{"formula": "Au7Ag6 (10-11) surface", "sg": "R-3m", "case": "thickness t = 13.9 Å", "xc": "PET-OMat-S (machine-learned potential)", "surface energy γ [J/m²]": 0.64}
{"formula": "Y4RhAl", "sg": "F-43m", "case": "Tl(Al), 1 out of 4", "xc": "DFT (PBEsol)", "DOS within ~0.4 eV of E_F [states/eV per atom]": 0.843}
{"formula": "RuIr2Co2", "sg": "P-3m1", "case": "(10-10) surface, 9.2 Å film", "xc": "DFT (PBEsol)", "surface energy γ [J/m²]": 3.20}
{"formula": "SnGeS2Se2", "sg": "P21/m", "case": "atomically thin sheet, layer count 1", "xc": "rev-vdW-DF2", "remark": "doubtful", "average electron effective mass [m_e]": 0.35}
{"formula": "Al6PAs3Sb2", "sg": "P3m1", "case": "neutral Va(As) (site 1 of 3), 48 atoms per supercell, pure elements as reference", "xc": "DFT (LDA)", "remark": "doubtful: it includes the strain energy of another functional's geometry", "E_f [eV]": 3.49}
{"formula": "Mo2OsTe4", "sg": "P-1", "xc": "mBEEF", "average electron effective mass [m_e]": 0.74}
{"formula": "TiNbSb (0 0 1) surface", "sg": "P4/nmm", "case": "thickness t = 17.6 Å", "xc": "optB86b-vdW", "remark": "doubtful: it includes the strain energy of another functional's geometry", "surface energy γ [J/m²]": 2.96}
{"formula": "WHf2S6", "sg": "P-31m", "xc": "DFT (PBEsol)", "average volume per atom [Å^3/atom]": 19.8}
{"formula": "α-Mg2C3", "xc": "Hartree-Fock", "shear modulus (VRH average) [GPa]": 59.18, "VRH-averaged elastic modulus E [GPa]": 146.8, "VRH Poisson's ratio": 0.240, "isotropic aggregate V_P [km/s]": 8.935, "aggregate shear-wave velocity V_S [km/s]": 5.225, "Debye characteristic temperature from elastic data [K]": 734.2}
{"formula": "LaPdGaAl", "sg": "R3m", "xc": "r2SCAN+SOC", "DOS within ~0.2 eV of E_F [states/eV per atom]": 0.596, "average Fermi velocity [10⁵ m/s]": 4.203}
{"formula": "MnAg6Pt2", "sg": "Immm", "xc": "PET-OMat-S (machine-learned potential)", "enthalpy of formation [eV atom⁻¹]": 0.01}
{"formula": "ScTiIr", "sg": "P31m", "case": "Mn(Ti), 1 out of 9", "xc": "DFT (r2SCAN)", "lattice parameter along the a axis [Å]": 6.566, "c [Å]": 4.341, "avg. dopant–NN distance (2 neighbors) [Å]": 2.586, "lattice volume change on a per-atom basis [%]": -0.480}